Q: What does r²SCAN+D3(BJ)-ATM give for Ga2O2Sn5Zr in #38?
A: The E_f is -0.46 eV per atom.

Task: estimate the PBEsol+D3 result for Br5ClGeRb2 in #107 (+2.4% biaxial strain in the (001) plane) (remark: doubtful).
Answer: mh* (harmonic average over directions) 1.369 m₀

Task: estimate the PET-OMAD-S+D3(BJ) (machine-learned potential) result for Al5PAs2Sb2 in I-4m2.
Answer: cell volume per atom 24.0 Å3/atom

Q: What does PET-MAD-S 1.6 (machine-learned potential) give for AuIn3Sc2 in #156?
A: The C44 is 42.02 GPa, the ν_VRH is 0.276, the polycrystalline longitudinal elastic wave velocity vl is 3.886 km s⁻¹, the S-wave velocity of the polycrystalline material is 2.163 km s⁻¹ and the elastic Debye temperature θD is 255.2 K.

Q: What does PBEsol give for CdFe3N4 in Pc (remark: doubtful)?
A: The angle β between the conventional lattice vectors a and c is 109.2 degrees and the mean distance between the cadmium site and the 4 closest atoms is 2.186 Å.

Task: estimate the LDA result for Ca3FeNb2O9 in #164 (at 12 GPa).
Answer: magnetic moment 0.00 Bohr magnetons per atom

Q: What does PET-OMat-S (machine-learned potential) give for Hf3PdPtZr3 in #146?
A: The cell volume per atom is 20.2 Å3/atom.

Task: estimate the PET-OMat-S (machine-learned potential) result for InO6Sc2Ti in #146 (at 6 GPa).
Answer: cell volume per atom 11.6 Å3/atom

Q: What does PBEsol give for Cd3Mg3S4Se2 in #12 (remark: doubtful)?
A: The electron band mass is 0.26 m₀.

Task: estimate the r2SCAN result for NbRu3 in #139 (on the lattice of NbAl3).
Answer: average DOS within approximately ±0.2 eV of the Fermi level 1.216 states/eV per atom and ⟨vF⟩ 3.881 10⁵ m/s

Task: estimate the PET-OMat-S (machine-learned potential) result for Ag3Mn in #123 (+3.6% shear strain between [110] and [001]).
Answer: energy difference ΔE with respect to the unstrained lattice 2.937 meV per atom and shear component of the stress tensor 1.491 GPa

Task: estimate the vdW-DF3-opt1 result for Sc4Au3Cu in P4/mmm.
Answer: average DOS within approximately ±0.2 eV of the Fermi level 0.771 states/eV per atom

Task: estimate the optB88-vdW result for Bi2YS4Cl in C2/m.
Answer: mh* (harmonic average over directions) 0.843 m₀

Task: estimate the mBEEF result for CHfN2Nb3 in #44 (remark: doubtful: it includes the strain energy of another functional's geometry).
Answer: E_f -1.03 eV per atom

Q: What does SevenNet-0 (machine-learned potential) give for NbRu3Si2V in #160 (+3% biaxial strain in the (0001) plane)?
A: The cell volume per atom is 15.1 Å3/atom.

Task: estimate the PBEsol result for Cu3Ti in #221 (on the lattice of TiPd3).
Answer: magnetic moment 0.33 Bohr magnetons per atom

Q: What does PBEsol give for Ag5Al3 in #156?
A: The C44 is 33.47 GPa, the ν_VRH is 0.357, the polycrystalline longitudinal elastic wave velocity vl is 4.411 km s⁻¹, the S-wave velocity of the polycrystalline material is 2.082 km s⁻¹ and the elastic Debye temperature θD is 274.7 K.

Q: What does PBEsol give for Zn3STe2 in P1?
A: The E_f is -0.36 eV per atom.

Q: What does r2SCAN give for ordered Hg0.75Zn0.25S in #38?
A: The cell volume per atom is 24.4 Å3/atom.

Q: What does RPA@PBEsol give for TiMn2Al in P4/mmm (remark: doubtful: it includes the strain energy of another functional's geometry)?
A: The E_f is -0.29 eV per atom.

Task: estimate the r²SCAN+D3(BJ) result for α-krypton difluoride in #139.
Answer: cell volume per atom 18.3 Å3/atom

Q: What does PBEsol give for ordered W0.75Mo0.25O3 in #107 (+2.4% uniaxial strain along [100])?
A: The cell volume per atom is 14.1 Å3/atom.

Task: estimate the PBEsol result for Co3Ge3PdSi in #8.
Answer: E_f -0.31 eV per atom

Q: What does r²SCAN+rVV10 give for Bi2Ge3Te6 in #160 (+0.75% uniaxial strain along [11-20])?
A: The average DOS within approximately ±0.4 eV of the Fermi level is 0.239 states/eV per atom, the energy difference ΔE with respect to the unstrained lattice is 0.235 meV per atom and the σ (uniaxial, tension positive) is 0.354 GPa.

Q: What does PBEsol give for F6GaRu in #148?
A: The magnetic moment is 0.12 Bohr magnetons per atom.

Q: What does rVV10 give for C6Cl4S4 in #14 (remark: doubtful)?
A: The mh* (harmonic average over directions) is 2.830 m₀.

Task: estimate the PET-MAD-S 1.6 (machine-learned potential) result for Cd2Hg2S3Se in Pm (-1.5% biaxial strain in the (010) plane).
Answer: cell volume per atom 26.2 Å3/atom

Q: What does r2SCAN give for In2GaAlO4 in I-4?
A: The computed smallest valence-to-conduction band gap at the same k-point is 2.057 eV.

Q: What does HSE06+D3 give for C7H16F3NO3S in #2?
A: The maximum distance from S to its first-shell neighbors is 1.440 Å.

Task: estimate the LDA result for C6NbSi3Ti2 in #156.
Answer: E_f 0.01 eV per atom

Q: What does PET-OMAD-S (machine-learned potential) give for LaPdSiZn2 in #44 (remark: doubtful: it relaxed to a cell whose proportions differ from the given one's by over 8%)?
A: The cell volume per atom is 18.2 Å3/atom.

Q: What does HSE12 give for ordered Mg0.25Cd0.75Se in #115?
A: The computed energy band gap is 2.23 eV.